Calculated properties

* wurtzite zinc monoxide (space group P63mc), substitutional silver on the zinc site complexed with substitutional nitrogen on the oxygen site (Ag_Zn–N_O), charge +1, spin 1/2, about Cs symmetry, nucleus: O with 4 Zn at 1.94 to 1.98 Å, 4.08 Å from the atom with the most spin, mean of 2 alike: HSE06 (remark: this charge is never the stable one; the ground state is unsure) ¹⁷O A-tensor eigenvalue of smallest magnitude 6.97 MHz, ¹⁷O HFC principal value Aii (second largest in magnitude) 7.32 MHz, ¹⁷O HFC principal value Aii (greatest in magnitude) 14.4 MHz, core-polarisation term of the isotropic ¹⁷O HFCC -1.95 MHz
* MgO (space group Fm-3m), Cr on Mg's site, charge +1, spin 3/2, about Oh symmetry, nucleus: Mg with 6 O at 2.08 to 2.12 Å, 2.99 Å from the atom with the most spin, mean of 12 alike: r2SCAN on HSE06 geometries (remark: the isotropic part lacks core polarization) ²⁵Mg isotropic hyperfine coupling constant -0.38 MHz, anisotropic ²⁵Mg hyperfine coupling constant b (A∥ = a + 2b) -0.17 MHz
* SiH2I2(ads) → SiH2I(ads) + I(ads) on Si-terminated RhSi(011), MnP structure with axes b < a < c, at an F precoverage of 10.1 nm⁻², slab cell with a surface area of 1.58 nm²: harmonic transition-state theory on RPBE//rev-vdW-DF2 (remark: the layer has a lower arrangement that the search missed; the barrier may be too high, as the path starts above the reactants' lowest state; the surface itself rearranges; counts from the reactant's rearranged layer; the top may be too high, as its layer is in a higher form than the reactant's; may include a further rebuilding of the surface) log10(sr) at 300 °C, with sr the reactive sticking coefficient without blocking by the layer -41.0
* SiO2 (amorphous, F coverage 4.1 nm⁻²), etch step (*O)SiF3 + HCl(g) → *OH + SiClF3(g) (HCl breaking the last Si-O back bond; once the site has reacted with 2 HF), surface Si with pre-reaction bonds to F of 1.56, 1.57 and 1.57 Å and to O of 1.60 Å, of which the 1.60 Å one breaks, lateral cell area 1.45 nm²: RPBE//r2SCAN+rVV10 (remark: not checked against measurements; one patch of a glass that a learned potential made; one site of one small amorphous model; the surface is metastable, as it has a lower form) adsorption energy E_ads before reaction (negative = exothermic) 0.19 eV, overall reaction energy (isolated reactants to isolated products) -0.13 eV, reaction energy ΔEr (free reactants to adsorbed products, desorption excluded) 0.26 eV, desorption energy E_des of the volatile product -0.38 eV
* cubic Nb (columbium) (space group Im-3m), free-standing [111] NW (diameter 1.73 nm), 37 atoms/cell, competing magnetic order, max. local moment 0.24 μB, net 0.18 μB/cell: r²SCAN (remark: magnetic here, unlike the bulk, perhaps spuriously; functionals differ widely on its moments; its moments gain little, and may vanish with more k-points) relative energy per cell of 37 atoms (reference spin state: largest moment 0.16 μB, sum of moments 0.03 μB) 0.00 eV
* amorphous La2Si2O7, reaction La-O + CH3OH → La-OCH3 + H-O of one molecule with one La-O bond, at one 2.36 Å bond picked for a low transition state, with the attacked La bonded to 6 O, and the leaving O to 1 Si and 2 La at angles of 101° and 165° to the bond: PBE0-D3(BJ) on r2SCAN+rVV10 geometries (remark: a learned potential made the glass) calculated zone-centre energy gap of the cell prior to the molecule's arrival 6.68 eV, calculated Γ-point band gap of the supercell in the pre-reaction complex 6.76 eV, calculated zone-center band gap of the transition-state supercell 6.80 eV, calculated Eg(Γ) of the product cell 6.80 eV
* TiO2(101) (anatase, clean surface), I atom (bonded to Hf) of intact adsorbed HfI4, at a coverage of 0.86/nm²: r2SCAN+rVV10 interatomic distance between bonded I and Hf atoms 2.80 Å, height along the surface normal, measured from the adsorbate-free slab's topmost heavy atom 4.3 Å
* lone Mo adatom on stepped Mg(0001) at the B step (triangular microfacet): r2SCAN+rVV10 (remark: this method missed its lab check on barriers; the adatom is metastable, as it's lower once it enters or rearranges the surface; functionals disagree on its spin) hop barrier on the terrace at the top of the step 0.028 eV, barrier to adatom hopping along the ascending step edge, on the lower terrace side 0.165 eV, Ea for step descent by hopping (initial state at the upper step edge) 0.486 eV, ES barrier for descent by hopping, E_saddle(step) − E_saddle(terrace) 0.359 eV, push-out barrier for step descent, from the upper edge 0.022 eV, Schwoebel barrier for exchange at the step edge (descent saddle less terrace saddle) -0.105 eV
* reaction Rh(cod)(Cp)* → Rh(cod)* + (Cp)* on Rh(211) precovered with 7.9 O per nm², 1.78 nm² cell, cod: 1,5-cyclooctadiene: harmonic transition-state theory on r2SCAN+rVV10//rev-vdW-DF2 (remark: the same calculation in rev-vdW-DF2 missed its lab check on clean surfaces' barriers; the surface itself rearranges; the layer rearranges into a higher form than its reference, and a lower one may exist; an adsorbate's ring lies on the surface, and has nearly left its metal; the slab's lower magnetic state isn't used; may be too fast, as any rise to the separated fragments isn't counted) log₁₀ of the forward rate constant kf (s⁻¹) at 200 °C 10.9, log₁₀ of the forward rate constant kf (s⁻¹) at 300 °C 11.3, log₁₀ of the forward rate constant kf (s⁻¹) at 400 °C 11.6
* a free-standing (100) film of 6 cation layers cut from polar orthorhombic (Pca21) Hf0.5Zr0.5O2, polar axis c, Hf and Zr in alternate planes, 1×2 cell, bare, doped with 1 Ge for Hf per 51 Å² cell, dopants in the outermost cation layer at the face with the lower vacuum level before doping: r2SCAN+rVV10 (remark: not checked against measurements; the doped film is only metastable) mean doping-induced bond-vector change in cation layer 1 from the face with the higher pre-doping vacuum level 0.01 Å, mean doping-induced bond-vector change in cation layer 2 from the face with the higher pre-doping vacuum level 0.01 Å, mean doping-induced bond-vector change in cation layer 3 from the face with the higher pre-doping vacuum level 0.02 Å, mean doping-induced bond-vector change in cation layer 4 from the face with the higher pre-doping vacuum level 0.04 Å, mean doping-induced bond-vector change in cation layer 5 from the face with the higher pre-doping vacuum level 0.16 Å, mean doping-induced bond-vector change in cation layer 6 from the face with the higher pre-doping vacuum level 0.22 Å
* CH2CC on the Al/Cu-terminated η2-CuAl(001) surface, with a the longest and b the shortest cell axis: r2SCAN+rVV10//rev-vdW-DF2 (remark: the same calculation in rev-vdW-DF2 missed its lab check) ΔE_form (ref. CH4(g) and H2(g)) 4.65 eV
* [TiCl3(H2O)3] species in an aqueous medium, octahedrally coordinated, doublet spin state: ωB97M-V/SMD//B3LYP-D4 with no outer waters orbital energy of the HOMO -8.582 eV, E(LUMO) (may correspond to a diffuse state) 0.105 eV, implicit solvation energy -142.6 kJ mol⁻¹, dipole moment μ 10.80 D
* Al(C2H5)3 adsorbed on Al-terminated γ-TiAl(110) precovered with 17.5 Al per nm², slab cell with a surface area of 1.37 nm²: optB88-vdW//rev-vdW-DF2 (remark: the same calculation in rev-vdW-DF2 missed its lab check on clean surfaces; an adsorbed state may be short-lived; it may split as it lands) adsorption energy difference from the bare surface (positive if weaker) -0.03 eV
* the aqueous cleavage of the Si-Ge bond of Si(GeH3)3-GeH3 (a cluster model of SiGe) by NH2O⁻, 3 further explicit waters, etchant at 1 mol/L, associative path: r2SCAN-D4/SMD//B3LYP-D4 (remark: this method missed its lab check) ΔG of the reactant complex vs. separated reactants (25 °C) 25.1 kJ mol⁻¹, relative Gibbs energy of TS1 (Si-O formation, 25 °C, separated reactants taken as zero) 37.2 kJ mol⁻¹, relative Gibbs energy of intermediate 1 (adduct, 25 °C, separated reactants = 0) 13.7 kJ mol⁻¹, Gibbs energy of the 2nd intermediate with respect to the infinitely separated reactants at 25 °C (bond ruptured, new group attached to the centre) 43.3 kJ mol⁻¹, TS3 free energy referenced to the free reactants (H transfer, 25 °C) 70.4 kJ mol⁻¹, Gibbs free energy of the product complex relative to the separated reactants at 25 °C -24.9 kJ mol⁻¹
* α-aluminum(III) oxide, substitutional hafnium on the aluminum site complexed with a vacant aluminum site (Hf_Al–Va_Al), charge +1, spin 3/2, about C1 symmetry, nucleus: O with 3 Al at 1.84 to 2.00 Å, 3.06 Å from the atom with the most spin: PBEsol on HSE06 geometries (remark: the ground state is unsure) isotropic ¹⁷O HFCC -8.10 MHz, ¹⁷O anisotropic hfi parameter (A∥ − a)/2 -29.4 MHz, ¹⁷O NQCC -8.10 MHz, local spin population from Voronoi analysis 0.570 electrons
* cubic PtAl2 (platinum dialuminide) (space group Fm-3m), nitrogen interstitial (N_i), with one Pt atom displaced off-site: RPBE + defect scattering theory (remark: not checked against measurements; less reliable, as a host atom has left its site) dilute-limit defect resistivity per at.% 18.3 μΩ cm per at.%
* Mo(110) (clean), band of the rock of CH3 bonded to O (2 modes per cell) at the reacting site before the step OMe* → H2C=O* + H* (earlier: OMe is adsorbed alone), 1.1 nm² per periodic cell: PBEsol (remark: not checked against measurements) infrared band strength per cell for out-of-plane polarisation 0.1 km/mol
* amorphous HfOF2, ligand transfer F* + SiHCl(CH3)2 → Cl* + SiHF(CH3)2, which hands Cl to a top Hf atom (originally bonded to 6 F), 1.39 nm² cell: transition-state theory on RPBE//r2SCAN+rVV10 (remark: r2SCAN+rVV10 missed its lab check on barriers; a higher saddle may lie on the way; one site of one small amorphous model; the barrier may be largely the molecule's release from another site) log10 of the rate of passing over the activation barrier in s⁻¹ per available site, gas reactant at 1 Torr, 150 °C -11.5, log10 of the rate of passing over the activation barrier in s⁻¹ per available site, gas reactant at 1 Torr, 250 °C -9.3, log10 of the rate of passing over the activation barrier in s⁻¹ per available site, gas reactant at 1 Torr, 350 °C -7.7
* hydrogen interstitial defect in a-In-W-O, In/W = 5/1, model 5 (165 atoms/cell): HISS + transition-state theory with r2SCAN prefactors (remark: a learned potential made the glass; the activation energy is too high, to judge by measurements on In-Ga-Zn oxides) activation energy for defect diffusion (charge +1, 100–400 °C) 1.09 eV, log10 of the diffusion pre-exponential factor D0 in cm²/s, charge state +1, 100 to 400 °C -1.3
* bare (0001) surface of θ-TaN ending in an Ta layer, ordered monolayer of the thiol C10H5F17S (R-SH → RS* + ½ H2, R = 1H,1H,2H,2H-perfluorodecyl), 2-molecule cell, 3.84 molecules/nm²: BEEF-vdW on rev-vdW-DF2 geometries (remark: not checked against measurements) substrate workfunction (WF) before SAM deposition 5.25 eV
* amorphous mixed oxide of indium, gallium and zinc in the atomic proportions 3:1:1, In atom (bonded to 6 O; 2.60 Å from the defect) at an O vacancy holding two H (charge +2; as one H on metal and a hydroxyl; the missing O was bonded to 1 In and 2 Ga; nearest metals Ga at 1.9 Å, Ga at 2.2 Å, In at 2.8 Å, In at 3.4 Å and In at 3.5 Å): r²SCAN (remark: not checked against measurements; a learned potential made the glass; without the cell's charged background, about 0.2 eV higher per unit of positive charge; with the core hole its sign may differ) initial-state contribution to the In 1s binding energy shift from the average over In atoms in the defect-free film 0.22 eV, In 1s binding energy shift without final-state effects, relative to the same atom in the absence of the defect 0.43 eV
* hexagonal gallium mononitride, substitutional cadmium on the gallium site complexed with a vacant gallium site (Cd_Ga–Va_Ga), N↑ − N↓ equivalent to 1 μB at q = +1 and 0 μB at q = 0: r²SCAN (remark: the same atoms are lower as another defect; such barriers missed their lab check, and real ones can be far lower) height of the crossing point above the initial-state minimum in the configuration coordinate diagram, electron capture at q = +1 0.74 eV, nonradiative electron capture barrier in the Marcus approximation, charge state +1 before capture 1.02 eV, activation barrier for capture of a hole at charge 0, Marcus model 0.01 eV
* amorphous indium gallium oxide with an atomic In:Ga ratio of 2:1, In atom (bonded to 5 O and 1 H; to 6 O without the defect; 1.84 Å from the defect) at an O vacancy holding one H (charge -1; as H on metal; the missing O was bonded to 2 In and 1 Ga; nearest metals Ga at 1.6 Å, In at 1.9 Å, In at 2.4 Å, In at 3.1 Å and Ga at 3.1 Å): r²SCAN (remark: not checked against measurements; a learned potential made the glass; metals trap two of the electrons, and in HSE06 such forms are almost never as stable as charge +1; without the cell's charged background, about 0.2 eV higher per unit of positive charge; with the core hole its sign may differ) initial-state contribution to the In 1s binding energy shift from the average over In atoms in the defect-free film 0.21 eV, In 1s binding energy shift without final-state effects, relative to the same atom in the absence of the defect 0.22 eV
* zinc-blende ZnS (space group F-43m), Au on Zn's site, in its lowest form at each charge: DD-r2SCAN (remark: not checked against measurements) acceptor ionization energy (0/1-) 1.23 eV, ∂(ε(0/-1) − E_VBM)/∂P -1 meV/GPa, pressure derivative of the (0/-1) level depth below the conduction-band minimum 63 meV/GPa [expt.: ZnS (phase not stated): defect level above the valence band = 1200 meV (for Au, acceptor)]